Computed values

(010) Nb$_{2}$CN surface [C2/m], 6.3 Å film by PBE -> DOS within ~0.2 eV of E$_{F}$ 0.610 states/eV per atom
SnCuO$_{2}$ [P4mm], ultrathin sheet, 4 layers by r2SCAN+D3(BJ) (remark: doubtful) -> DOS within ~0.2 eV of E$_{F}$ 0.263 states/eV per atom
fluorite-type Al2Cu [Fm-3m] by PBEsol+D3(BJ) -> DOS within ~0.2 eV of E$_{F}$ 0.272 states/eV per atom, average v$_{F}$ 11.83 10⁵ m/s
(10$\bar{1}$0) TiCrC$_{2}$ surface [R$\bar{3}$m], 5.1 Å film by PBEsol (remark: doubtful) -> DOS within ~0.2 eV of E$_{F}$ 0.682 states/eV per atom
elemental tin, (100)-oriented slab, about 9 Å thick, with Al for the outermost Sn by PBE -> DOS within ~0.2 eV of E$_{F}$ 0.506 states/eV per atom
MgPdO2 [R-3m] by PBEsol -> DOS within ~0.2 eV of E$_{F}$ 1.293 states/eV per atom, average v$_{F}$ 1.586 10⁵ m/s
PtCuSn2 [Pnnm], (010) surface, 14.3 Å film by PBE -> DOS within ~0.2 eV of E$_{F}$ 0.514 states/eV per atom
PtTe2 [P-3m1], (10-10) surface, 7.0 Å film by PBEsol -> DOS within ~0.2 eV of E$_{F}$ 0.189 states/eV per atom
PtNiGe$_{2}$ [P2$_{1}$/m] by PBE -> DOS within ~0.2 eV of E$_{F}$ 0.352 states/eV per atom
aluminium [Fm$\bar{3}$m] by PBE -> DOS within ~0.2 eV of E$_{F}$ 0.389 states/eV per atom, average v$_{F}$ 14.97 10⁵ m/s
(11$\bar{2}$0) HfTaN$_{2}$ surface [P$\bar{6}$m2], 7.5 Å film by LDA -> DOS within ~0.2 eV of E$_{F}$ 0.561 states/eV per atom
(001) Hf$_{2}$Cd surface [I4/mmm], 6.9 Å film by r2SCAN+rVV10 -> DOS within ~0.2 eV of E$_{F}$ 1.856 states/eV per atom
TiCu, (11$\bar{2}$0)-oriented slab, about 8 Å thick by PBE -> DOS within ~0.2 eV of E$_{F}$ 1.212 states/eV per atom
FeNiB2 [Pmn21] by BLYP (remark: doubtful) -> DOS within ~0.2 eV of E$_{F}$ 0.535 states/eV per atom
CsCl-type MgRh [Pm$\bar{3}$m] by PBEsol (remark: doubtful) -> DOS within ~0.2 eV of E$_{F}$ 0.633 states/eV per atom
PdNiGeSi [P2$_{1}$/m] by LDA -> DOS within ~0.2 eV of E$_{F}$ 0.363 states/eV per atom
1T-lithium titanium disulfide [P$\bar{3}$m1] by PBE -> DOS within ~0.2 eV of E$_{F}$ 0.494 states/eV per atom, average v$_{F}$ 3.832 10⁵ m/s
CoNiSi2 [P21], (001) surface, 8.9 Å film by PBE -> DOS within ~0.2 eV of E$_{F}$ 0.509 states/eV per atom